Pd₃Bi₂ (Ibam) / r²SCAN (remark: elastically unstable) / elastic constant (C44) 10.6 GPa / elastic constant (C55) -1.2 GPa / elastic constant (C66) 36.2 GPa